First-principles data

Calculations on Ti2O3(SO4) [C2/c] with r2SCAN+rVV10 yield a density of 3.67 g/cm^3, a ΔE vs. competing phases of 17 meV/atom and a cohesion energy of 5.87 eV/atom. Calculations on LaLuTe3 [Pnma] with r2SCAN+rVV10 yield a density of 7.05 g/cm^3, a ΔE vs. competing phases of 4 meV/atom and a cohesion energy of 4.99 eV/atom.